orthorhombic Al4 Ca2 O18 Si5 (space group Cccm, orthorhombic) (temperature: 300) was studied in Boltzmann equation in the hybrid HSE06, where its mean width of the phonons, as a share of their frequency, at 300 K by the Boltzmann equation in HSE06 equals 1.21 % and its share of the lattice thermal conductivity that is tunnelling between modes at 300 K by the Boltzmann equation in HSE06 equals 10.45 %.

trigonal Gd2 Hg1 O4 (space group P-3m1, trigonal) (temperature: 300) was studied in Boltzmann equation in the hybrid HSE06, where its mean width of the phonons, as a share of their frequency, at 300 K by the Boltzmann equation in HSE06 equals 2.36 % and its share of the lattice thermal conductivity that is tunnelling between modes at 300 K by the Boltzmann equation in HSE06 equals 2.37 %.

Within Boltzmann equation in the hybrid HSE06, ferropseudobrookite (FeTi2O5) (temperature: 300) is found to have a mean width of the phonons, as a share of their frequency, at 300 K by the Boltzmann equation in HSE06 of 3.49 % and a share of the lattice thermal conductivity that is tunnelling between modes at 300 K by the Boltzmann equation in HSE06 of 9.70 %.

mcbirneyite (Cu3V2O8) (temperature: 300) was studied in Boltzmann equation in the hybrid HSE06, where its mean width of the phonons, as a share of their frequency, at 300 K by the Boltzmann equation in HSE06 equals 1.80 % and its share of the lattice thermal conductivity that is tunnelling between modes at 300 K by the Boltzmann equation in HSE06 equals 5.00 %.

rhombohedral F6 In1 Sc1 (space group R-3, rhombohedral) (temperature: 300) was studied in Boltzmann equation in the hybrid HSE06 (remark: relaxed again into space group Fm-3m, with a volume 12% larger than its try's), where its mean width of the phonons, as a share of their frequency, at 300 K by the Boltzmann equation in HSE06 equals 13.63 %.

Within Boltzmann equation in the hybrid HSE06, triclinic Cr5 O16 P4 (space group P-1, triclinic) (temperature: 300) is found to have a mean width of the phonons, as a share of their frequency, at 300 K by the Boltzmann equation in HSE06 of 1.91 % and a share of the lattice thermal conductivity that is tunnelling between modes at 300 K by the Boltzmann equation in HSE06 of 10.27 %.

monoclinic Ca6 O1 S5 (space group C2/m, monoclinic) was studied in Boltzmann equation in the hybrid HSE06, where its mean width of the phonons, as a share of their frequency, at 300 K by the Boltzmann equation in HSE06 equals 20.35 %.

Within Boltzmann equation in the hybrid HSE06, monoclinic H2 Na2 Ni3 O10 P2 (space group C2/m, monoclinic) is found to have a mean width of the phonons, as a share of their frequency, at 300 K by the Boltzmann equation in HSE06 of 10.17 %.

BaNi2F6 (space group P-31m) (temperature: 300) was studied in Boltzmann equation in the hybrid HSE06, where its mean width of the phonons, as a share of their frequency, at 300 K by the Boltzmann equation in HSE06 equals 2.77 % and its share of the lattice thermal conductivity that is tunnelling between modes at 300 K by the Boltzmann equation in HSE06 equals 7.30 %.

Within Boltzmann equation in the hybrid HSE06, ZrTiInN (space group P63mc) (temperature: 300) is found to have a mean width of the phonons, as a share of their frequency, at 300 K by the Boltzmann equation in HSE06 of 0.67 % and a share of the lattice thermal conductivity that is tunnelling between modes at 300 K by the Boltzmann equation in HSE06 of 0.22 %.

Within Boltzmann equation in the hybrid HSE06, hexagonal Mo1 N2 Zr1 (space group P63/mmc, hexagonal) (temperature: 300) is found to have a mean width of the phonons, as a share of their frequency, at 300 K by the Boltzmann equation in HSE06 of 0.43 % and a share of the lattice thermal conductivity that is tunnelling between modes at 300 K by the Boltzmann equation in HSE06 of 0.32 %.

Within Boltzmann equation in the hybrid HSE06, orthorhombic Cu1 Mn1 O4 V1 (space group Cmcm, orthorhombic) is found to have a mean width of the phonons, as a share of their frequency, at 300 K by the Boltzmann equation in HSE06 of 19.14 %.

rhombohedral F6 Li1 Ru1 (space group R-3, rhombohedral) was studied in Boltzmann equation in the hybrid HSE06, where its mean width of the phonons, as a share of their frequency, at 300 K by the Boltzmann equation in HSE06 equals 18.00 %.

rhombohedral Pb4 Sn1 Te5 (space group R-3m, rhombohedral) (temperature: 300) was studied in Boltzmann equation in the hybrid HSE06, where its mean width of the phonons, as a share of their frequency, at 300 K by the Boltzmann equation in HSE06 equals 11.30 %.

rhombohedral B2 O6 Sr3 (space group R-3c, rhombohedral) was studied in Boltzmann equation in the hybrid HSE06, where its mean width of the phonons, as a share of their frequency, at 300 K by the Boltzmann equation in HSE06 equals 8.80 %.

Within Boltzmann equation in the hybrid HSE06, monoclinic Ag2 Mn1 O8 Sr1 V2 (space group C2/c, monoclinic) (temperature: 300) is found to have a mean width of the phonons, as a share of their frequency, at 300 K by the Boltzmann equation in HSE06 of 12.05 %.